Simulation summary

formula	space group	case	theory	remark	result
a-HfO$_{2}$ with a surface OH coverage of 6.7 per nm²	-	reaction O-H* + MoCl5 → O-MoCl4* + HCl, 1.19 nm² supercell, gas pressure 10 Pa	transition-state theory on r²SCAN+rVV10	this method missed its lab check on sticking probabilities; includes a rearrangement of the surface; one patch of a glass that a learned potential made; other bonds change too; the saddle may be that of another motion; with estimated vibrations	log10 of the net turnover frequency in s⁻¹ at 150 °C, neglecting competing reactions 0.7; log10 of the net turnover frequency in s⁻¹ at 250 °C, neglecting competing reactions 2.9; log10 of the net turnover frequency in s⁻¹ at 350 °C, neglecting competing reactions 3.9; log10 of the net turnover frequency in s⁻¹ at 450 °C, neglecting competing reactions 4.1
amorphous In-Ga-Zn oxide (In:Ga:Zn = 3:1:1)	-	O atom (of a hydroxyl; neighbours In at 2.13 Å (which has 6 O), In at 2.35 Å (6 O), In at 2.63 Å (6 O); H at 0.991 Å; 0.99 Å from the defect) at an O vacancy holding two H (charge +2; as one H on metal and a hydroxyl; the missing O was bonded to 3 In; nearest metals In at 1.8 Å, In at 2.5 Å, In at 2.7 Å, Zn at 3.3 Å and In at 3.5 Å)	HSE06 ΔSCF on r²SCAN geometries	a learned potential made the glass; without the cell's charged background, about 0.2 eV higher per unit of positive charge	O 1s chemical shift in binding energy, referenced to the average of all O sites in the defect-free film 0.52 eV
the gas-phase dissociative electron attachment e⁻ + AsMe2(SMe) → AsMe2⁻ + SMe	-	-	CCSD(T)//ωB97X-D3(BJ)	not checked against measurements	thermodynamic threshold (T = 0 K) 1.91 eV
metallic rhodium	Fm-3m	suspended (100)-oriented film, 1.14 nm in thickness,, 6 atomic layers thick, top surface covered by an ordered hydrogen overlayer at 6.9 atoms nm⁻²	PBEsol on rescaled r²SCAN geometries	this method missed its lab check on elements' work functions	average work function of the top and bottom surfaces 5.34 eV
Si(100) 2×1 with both atoms of every dimer bearing one H, after 2.5 HCl per nm² have adsorbed	-	1.18 nm² surface cell	r²SCAN+rVV10	a rebuilt layer, which a real surface needn't reach	average Bader charge before modification on lifted surface Si bonded to 2 added Cl 0.68 e
zinc-blende silicon carbide	-	substitutional Sc impurity at the C site (Sc$_{C}$), dopant-favourable growth limit, (Δμ_Sc, Δμ_C) = (-1.22, -0.06) eV with respect to the elements	r²SCAN with HSE06 band edges	not converged with the cell's size; not checked against measurements	formation energy at the VBM for charge state +2 6.38 eV; formation energy at the VBM for charge state +1 7.52 eV; formation energy with the Fermi level at midgap 8.61 eV
α-cristobalite SiO$_{2}$(101) with a single-silanol density of 4.9 nm⁻²	-	reaction O-SiH(NMe2)2* + NH2 → O-Si(NMe2)2* + NH3 (hydrogen abstraction by a radical; following O-H* + SiH(NMe2)3 → O-SiH(NMe2)2* + HNMe2; the grafted Si is bonded to one O of the surface), 1.63 nm² supercell	HSE06-D3(BJ)//r²SCAN+rVV10	not checked against measurements; no other adsorption site was searched	E$_{ads}$ before reaction (negative = bound) -0.33 eV
low-density amorphous InGaZnO$_{4}$ (5.53 g/cm³)	-	O atom (neighbours Ga at 1.87 Å (which has 4 O), Zn at 2.01 Å (4 O), In at 2.20 Å (5 O); 3.89 Å from the defect) at an O vacancy holding one H (charge -1; as H on metal; the missing O was bonded to 3 In and 1 Ga; nearest metals Ga at 2.0 Å, In at 2.2 Å, In at 2.3 Å, In at 2.7 Å and In at 3.0 Å)	HSE06 ΔSCF on r²SCAN geometries	not checked against measurements; a learned potential made the glass; metals trap two of the electrons, and in HSE06 such forms are almost never as stable as charge +1; without the cell's charged background, about 0.2 eV higher per unit of positive charge	O 1s chemical shift in binding energy, referenced to the average of all O sites in the defect-free film -0.16 eV
zinc-blende GaAs	F-43m	interstitial N, charge -1, no free-carrier scattering, 1e20 defects/cm³	PBEsol (partly with r²SCAN force constants) + T-matrix and Boltzmann transport	the same calculation in r2SCAN missed its lab check on dopants that give free carriers; the defect's scattering is probably a little low; from a small supercell, whose images affect the defect strongly; rough, as it relaxed to another structure than r2SCAN's; that move may be an artifact of one k-point; rough, as its distortion may be an artifact of one k-point	lattice thermal conductivity suppression (1 − κ$_{L}$/κ$_{L}$,0) at 300 K 52 %; defect-induced thermal resistivity at 300 K 30 m K/kW
reaction TiCl* → Ti* + Cl* on Si/Ti-terminated C54-TiSi2(131) (axes a < b < c)	-	-	RPBE//rev-vdW-DF2	this method puts whole depositions too far uphill	energy change of the surface reaction, each species adsorbed on its own 0.62 eV
antipolar orthorhombic (Pbca) HfO2 with Ti on 6.25% of the cation sites	-	clamped to the polar phase's (111) plane at -3% biaxial strain, in its own lowest orientation, one quasi-random Hf30Ti2O64 cell	LDA	not checked against measurements	smallest pseudocubic lattice constant 4.882 Å; intermediate-length cell edge in the pseudocubic setting 4.936 Å; max(a$_{pc}$, b$_{pc}$, c$_{pc}$) 5.105 Å
reaction cyclo[CCHCHCHCH]* → CHCHCHCHC* on Ru/Si-terminated CsCl-type RuSi(110)	-	-	RPBE//rev-vdW-DF2	-	activation barrier relative to the adsorbed reactant 1.38 eV
an N vacancy in a stack of amorphous Al2O3 between TaN(001) electrodes with 4.8 more O per nm²	-	in the electrode's outer plane at interface 1, at a site bonded to 5 Ta, 8.0×10¹³ per cm²	LAK	one site in one model; includes a wider rearrangement of the stack; only its sign was checked against measurements	change in electron barrier height, ΔΦ$_{B}$,n (positive = higher EWF) 0.17 eV
baddeleyite (zirconium oxide)	-	substitutional Cu impurity at the Zr site (Cu$_{Zr}$), charge +1, spin 1, about C1 symmetry, nucleus: Zr with 7 O at 2.07 to 2.19 Å, 4.46 Å from the atom with the most spin	HSE06	hardly checked against measurements for such a metal; a lower, rearranged state exists; the isotropic part lacks core polarization	⁹¹Zr anisotropic hyperfine coupling constant b (A∥ = a + 2b) -0.25 MHz
PF$_{3}$⁻ formation from gaseous RhCl(PF$_{3}$) by electron-induced ion-pair dissociation, leaving RhCl⁺	-	-	r²SCAN-D4//ωB97X-D3(BJ)	not checked against measurements; a ground state's spin is unsure	thermodynamic threshold (T = 0 K) 11.10 eV
reaction in water of the HF2⁻ anion with the silicon nitride model compound SiF3-NHSi(OH)3 to break the Si–N bond	-	3 further explicit waters, etchant at 1 mol/L, associative path	ωB97M-V/SMD//B3LYP-D4	this method missed its lab check	reactant-complex free energy at 25 °C, referenced to the free reactants 8.1 kJ/mol; relative free energy ΔG of the adduct IM1 at 25 °C (separated reactants taken as zero) -26.0 kJ/mol; Gibbs free energy of the second transition state (H transfer) relative to the separated reactants at 25 °C 2.9 kJ/mol; ΔG of the second intermediate vs. separated reactants (adduct, 25 °C) -22.8 kJ/mol; TS3 free energy referenced to the free reactants (Si-O bond making, 25 °C) -14.6 kJ/mol; relative free energy ΔG of the adduct INT3 at 25 °C with the separated reactants as reference -62.8 kJ/mol
wurtzite AlN co-doped with Mg (16.7% of cation sites) and Sn (16.7% of cation sites)	-	0 GPa, Al$_{32}$Mg$_{8}$Sn$_{8}$N$_{48}$ quasirandom supercell, single configuration, one polar domain	LDA	the same calculation in r2SCAN+rVV10 missed its lab check	piezoelectric tensor component d$_{33}$ 7.7 pm/V; piezoelectric tensor component d$_{31}$ -3.3 pm/V; piezoelectric tensor component d$_{15}$ -4.6 pm/V; d33,f (clamped film, along c) 5.45 pm/V
individual Au atom on the (0001) surface of Ru	-	-	transition-state theory on RPBE with r²SCAN+rVV10's prefactor	the same calculation in r2SCAN+rVV10 missed its lab check on barriers; only a scale, as the barrier is under 3 kT	surface-diffusion hop rate per path, lowest-barrier direction, 100 °C 6.5e+10 s⁻¹; surface-diffusion hop rate per path, lowest-barrier direction, 250 °C 1.4e+11 s⁻¹; surface-diffusion hop rate per path, lowest-barrier direction, 400 °C 2.2e+11 s⁻¹
isolated neutral Ti–Ir atom pair	-	lowest-energy electronic solution found, head-on encounter, energy as E$_{CM}$	scalar-relativistic CCSD(T)	not checked against measurements; lacks spin-orbit coupling, which matters here	internuclear separation at closest approach for E = 1 eV 1.553 Å; internuclear separation at closest approach for E = 3 eV 1.512 Å; internuclear separation at closest approach for E = 10 eV 1.413 Å; internuclear separation at closest approach for E = 30 eV 1.265 Å; internuclear separation at closest approach for E = 100 eV 1.053 Å
gaseous CrMe	-	name: methylchromium	ωB97M-V without VV10//ωB97X-D3(BJ)	-	molecular dipole moment 2.73 D
single magnesium atom substituted into the molybdenum lattice 3.0 Å beneath the (100) face	-	-	r²SCAN+rVV10 on rescaled rev-vdW-DF2 geometries	the same calculation in rev-vdW-DF2 missed its lab check on pure metals	formation energy of substitutional Mg on the Mo site (referenced to the elemental solids) 0.77 eV
gas-phase reaction La(OMe)3 + NH3 → La(NH2)(OMe)2 + MeOH	-	-	transition-state theory on ωB97M(2)//ωB97M-V	not checked against measurements; the saddle lies below the separated products; the reactants first form a complex; the barrier from the reactants' complex may be much higher	log10 of the rate per molecule in s⁻¹ at a co-reactant partial pressure of 100 Pa and 200 °C -1.9; log10 of the rate per molecule in s⁻¹ at a co-reactant partial pressure of 100 Pa and 300 °C -0.2; log10 of the rate per molecule in s⁻¹ at a co-reactant partial pressure of 100 Pa and 400 °C 1.0
bare TiN(100)	-	surface Ti atom (bonded to 5 N, and to F of the adsorbate; 0.1 Å above the adsorbate-free surface's top heavy atom; one of 2 alike) beside reacted XeF2 (split into Xe (on Ti) and 2 × F (on Ti)), coverage 0.86 per nm²	r²SCAN+rVV10	other products may be lower	shortest Ti–N bond length 2.12 Å; longest Ti–N bond length 2.26 Å; substrate–adsorbate bond distance d(Ti–F) 1.82 Å
isolated neutral Cr–Sn atom pair	-	lowest state found, E(AB) − E(A) − E(B)	scalar-relativistic MP2	not checked against measurements	pair interaction energy at an interatomic distance of 2.4 Å -0.836 eV
(0001)-oriented β-Si$_{3}$N$_{4}$ covered by OH and NH species at respective areal densities of 6.0 and 6.0 per nm²	-	etch step (*N)2SiF2 + HCl(g) → (*N)SiClF2 + *NH (HCl breaking the Si-N back bond; once the site has reacted with 1 HF; the site also has a dative bond to *NH2), 1.50 nm² surface cell	r²SCAN+rVV10	one edge is a state of the slab's back; the surface is metastable, as it has a lower form	energy of the highest occupied state of the initial slab, referenced to vacuum -6.40 eV; slab LUMO energy vs. vacuum before the reaction step -1.77 eV
amorphous InZnO_x (In/Zn = 1/2)	-	O atom (neighbours Zn at 1.94 Å (which has 4 O), Zn at 1.97 Å (3 O), Zn at 2.07 Å (4 O), Zn at 2.17 Å (5 O); 2.73 Å from the defect) at an O vacancy (charge +2; the missing O was bonded to 1 In and 3 Zn; nearest metals Zn at 2.0 Å, Zn at 2.2 Å, In at 2.4 Å, Zn at 2.7 Å and Zn at 3.3 Å)	LAK ΔSCF on r²SCAN geometries	not checked against measurements; a learned potential made the glass; includes a lasting rearrangement of the glass; without the cell's charged background, about 0.2 eV higher per unit of positive charge	O 1s chemical shift in binding energy, referenced to the average of all O sites in the defect-free film 0.10 eV
interstitial H in non-crystalline In-Ga oxide of metal ratio In:Ga = 1:1	-	average over sites	HISS + transition-state theory with r²SCAN prefactors	a learned potential made the glass; not checked against measurements; in r2SCAN it would probably ionise first at some sites	log10 of the hop rate (s⁻¹) for the lowest-barrier H jump between metal atoms, charge state -1, 100 °C 0.8; log10 of the hop rate (s⁻¹) for the lowest-barrier H jump between metal atoms, charge state -1, 250 °C 4.3; log10 of the hop rate (s⁻¹) for the lowest-barrier H jump between metal atoms, charge state -1, 400 °C 6.3
hydroxylated α-Al$_{2}$O$_{3}$(0001) surface (15.3 bridging OH nm⁻²)	-	reaction O-AlMe(OiPr)* → O-AlHMe* + Me2C=O (β-hydride elimination; following O-H* + AlMe2(OiPr) → O-AlMe(OiPr)* + CH4; the grafted Al is bonded to one O and one OH of the surface), 1.37 nm² surface cell	r²SCAN+rVV10	-	Al-H bond length of the newly formed bond in the product 1.64 Å
Cu(100) (clean surface)	-	ordered monolayer of the phosphonic acid C12H11O3P (R-PO(OH)2 → RPO3H* + ½ H2, R = biphenyl-4-yl), 3.94 molecules/nm², 2 per cell	rev-vdW-DF2	this kind of calculation missed its lab check; such tilts were far too large	average inclination of the tails to the substrate normal 21 deg
cadmium telluride	F-43m	fully relaxed (111)[1-10] shear deformation	r2SCAN	-	normal strain ε$_{n}$ across the shear plane at γ = 21% -0.6 %; normal strain ε$_{n}$ across the shear plane at γ = 24.5% -0.9 %; normal strain ε$_{n}$ across the shear plane at γ = 28% -1.4 %; normal strain ε$_{n}$ across the shear plane at γ = 31.5% -1.9 %; normal strain ε$_{n}$ across the shear plane at γ = 35% -2.4 %; normal strain ε$_{n}$ across the shear plane at γ = 38.5% -2.8 %
bare (0001) face of cobalt	-	tricarbonyl(trimethylenemethane)ruthenium adsorbed on a full inhibitor layer of ethanol (bound by EtOH → C2H5O* + ½ H2; 5.4 per nm²), 1.47 nm² supercell, gas pressure 10 Pa	transition-state theory on optB88-vdW//r²SCAN+rVV10	not checked against measurements; with estimated vibrations	log10 of the equilibrium site occupancy (fraction of sites) by the intact molecule at 250 °C, neglecting reactions -9.8
gas-phase reaction Ga(NEtMe) → GaH + MeN=CHMe	-	-	r²SCAN-D4//PBE0-D3(BJ)	not checked against measurements	enthalpy of reaction at 298 K 165.1 kJ/mol